Cs$_2$Cu$_2$SSe(0 1 0) surface (space group Amm2, #38), 10.7 Å thick by r2SCAN meta-GGA → surface energy σ 0.28 J m⁻²
KSrNb$_2$O$_6$ (space group Cmmm, #65), C$_{O}$ defect (site 1 of 2), 1/18 substitution by DFT (PBEsol) → substitution energy E$_{sub}$ 6.58 eV
BaMgAg (space group P4/nmm), neutral Mg vacancy, 24-atom cell by HSE06 hybrid DFT → average DOS within approximately ±0.4 eV of the Fermi level 0.637 states/eV per atom
Ba$_2$Mn$_2$CoNiP$_4$ (space group C222, #21) by DFT (PBEsol) → bulk modulus B$_0$ 97 GPa
Ca$_2$In(0 1 0) surface (space group Pnma, #62), 10.6 Å thick by rev-vdW-DF2 → vacuum work function 3.20 eV
Z-phase NbCrN(1 0 1) surface, 11.1 Å thick by DFT (PBEsol) → vacuum work function 4.20 eV
CoPt$_3$Ni$_3$(0 1 0) surface (space group Imm2, #44), 3.6 Å thick by r2SCAN meta-GGA → total magnetic moment per atom 0.88 μB/atom
La4Sc (space group I4/mmm), (110) surface, 7.7 Å film by DFT (PBEsol) → surface energy σ 0.88 J m⁻²
Li₂RuSnO₆ (lithium ruthenium tin oxide) (space group Pnn2) by PBEsol+DMFT → maximum dynamically screened moment of a d shell in the paramagnetic state 1.430 μ_B, instantaneous d-shell moment (maximum over sites) 2.107 μ_B
TiNb$_3$C$_2$N$_2$ (space group R3m, #160), neutral V$_{N}$ defect (next to 3 Nb and 3 Ti), 32-atom simulation cell by r2SCAN meta-GGA → mean radial displacement of the defect's first coordination shell (positive outward) 0.043 Å, maximum host-atom displacement 0.077 Å
IrP2 (space group P21/c) by v2-sregTM → median of the optical transition energies 4.313 eV
ZrW2O8 (space group Pmn21) by r²SCAN+rVV10 → calculated maximum gap around the Fermi energy 3.918 eV, calculated energy of the lowest unoccupied state relative to the highest occupied state 3.918 eV; vs expt.: ZrW2O8 (P213): band gap 4.0 eV (powder)
URhGa (space group P$\bar{6}$2m, #189), neutral V$_{Rh}$ defect (next to 3 Ga and 6 U), 27-site supercell, all Δμ = 0 relative to the elemental phases by SevenNet-0 (machine-learned potential) (remark: doubtful) → defect formation enthalpy ΔH$_f$ 0.72 eV
HfSeHBr, neutral V$_{Hf}$ defect in a sheet, 36-atom simulation cell by EV93 (remark: doubtful) → conduction band minimum below the vacuum level 5.08 eV
CaFeCoC$_2$(1 0 0) surface (space group I$\bar{4}$m2, #119), 5.1 Å thick by HSE06 hybrid DFT → calculated bandgap energy 0.00 eV
ordered In$_{0.5}$Ga$_{0.5}$Te(1 0 1) surface (space group I4/mcm, #140), 7.8 Å thick by DFT-LDA → ionization potential 4.43 eV
ordered Ga$_{0.25}$Al$_{0.75}$Sb (space group Pmm2, #25), Te$_{Sb}$ defect (next to 3 Al and 1 Ga), 1/16 substitution by SOGGA11 → substitution energy E$_{sub}$ 0.12 eV
LaIr$_2$Ga$_2$ (space group I4/mmm, #139) by HISS → average DOS within approximately ±0.4 eV of the Fermi level 0.343 states/eV per atom
CoCu$_4$Al$_5$ (space group C2/m, #12) by DFT (PBEsol) → ΔE$_f$ -0.28 eV per atom
ScHfPd6 (space group P4/mmm) by r2SCAN meta-GGA → cell parameter a 3.978 Å, unit cell dimension c 7.962 Å, density 11.36 g/cm³, average nearest-neighbor distance 2.801 Å, average distance between Pd and its 12 nearest neighbours 2.813 Å
YO$_2$(0 1 0) surface (space group C2/m, #12), 7.4 Å thick by r2SCAN meta-GGA → surface energy σ 1.46 J m⁻²
scheelite-type strontium molybdate (space group I4$_1$/a, #88), Y$_{Mo}$ defect, x_Y = 25% by r2SCAN meta-GGA → net spin magnetization integrated over the cell 3 μ_B, largest local spin magnetic moment μ$_{spin}$ 0.813 μ_B
TiSn$_3$S$_6$Se$_2$ (space group P3m1, #156), neutral V$_{Se}$ defect (site 1 of 2), 36-site supercell, all Δμ = 0 relative to the elemental phases by r²SCAN+D3(BJ)-ATM → defect formation enthalpy ΔH$_f$ 1.49 eV
Cd$_3$Zn$_3$S$_2$Se$_4$ (space group Cm, #8), As$_{S}$ defect (site 2 of 2), 1/6 substitution by r2SCAN meta-GGA (remark: doubtful: the moment doesn't fit the electron count, so bands are partly filled on this k-mesh) → net spin magnetization integrated over the cell 0.846 μ_B, largest local spin magnetic moment μ$_{spin}$ 0.204 μ_B
InGa3Al4As8 (space group Cm) by HSE06 hybrid DFT → calculated maximum gap around the Fermi energy 1.364 eV, calculated energy of the lowest unoccupied state relative to the highest occupied state 1.364 eV
Sc2AlSi2 (space group P4/mbm), Ge substituting for Al, 1 in 6 by r2SCAN meta-GGA → average DOS within approximately ±0.4 eV of the Fermi level 0.397 states/eV per atom
Ba$_8$Sb$_5$Te (space group I$\bar{4}$, #82), neutral N$_{i}$ defect, 28-atom simulation cell by r²SCAN+SOC → average DOS within approximately ±0.4 eV of the Fermi level 0.599 states/eV per atom
MgYCu$_4$ (space group F$\bar{4}$3m, #216) by r2SCAN meta-GGA → average DOS within approximately ±0.4 eV of the Fermi level 0.428 states/eV per atom
LaMn$_4$Al$_8$ (space group I4/mmm, #139), neutral Mn$_{i}$ defect, 26-atom simulation cell by HSE06 hybrid DFT (remark: not the ground state) → average DOS within approximately ±0.4 eV of the Fermi level 0.369 states/eV per atom, spin polarisation of the electronic states near the Fermi level -34.20 %, net spin magnetization integrated over the cell 28.27 μ_B, largest local spin magnetic moment μ$_{spin}$ 3.675 μ_B
Cs$_2$VF$_4$ (space group I4/mmm, #139), S$_{F}$ defect (next to 1 V), 1/20 substitution by r2SCAN meta-GGA (remark: not the ground state; doubtful: the run may have ended in a false, metastable or unconverged electronic or spin state) → largest local spin magnetic moment μ$_{spin}$ 2.317 μ_B
LuPdAl(10$\bar{1}$0) surface (space group P$\bar{6}$2m, #189), 12.4 Å thick by r²SCAN+rVV10 (remark: doubtful) → average DOS within approximately ±0.2 eV of the Fermi level 0.662 states/eV per atom
CaMg$_2$LaAg$_4$ (space group R$\bar{3}$m, #166), neutral Mg$_{La}$ defect, 32-atom simulation cell by HSE06 hybrid DFT → average DOS within approximately ±0.4 eV of the Fermi level 0.454 states/eV per atom